[r2SCAN on HSE06 geometries] 4H-SiC, S-for-C substitution adjacent to a vanadium-for-Si substitution, 4H polytype, charge +1, spin 1, on the quasi-cubic site of C and the quasi-cubic site of Si, about C3v symmetry, nucleus: V with 4 C at 1.98 to 2.48 Å and 1 S at 2.31 Å, part of the defect and with the most spin (remark: transition-metal guests' couplings missed their lab check; the orbital term is left out, and may be large): A_iso(⁵¹V) = -45.7 MHz, A_dip(⁵¹V) (A∥ = A_iso + 2A_dip) = 36.3 MHz